Computed values

DFT-PBE run on Co3NiAl4 (Im-3m) (remark: doubtful: it includes the strain energy of another functional's geometry) finished: mixing energy relative to CoAl and NiAl in the Pm-3m structure = 13.24 meV/atom
MEAM (force field) run on CoNiAl2 (P4/mmm) finished: mixing energy relative to CoAl and NiAl in the Pm-3m structure = 68.23 meV/atom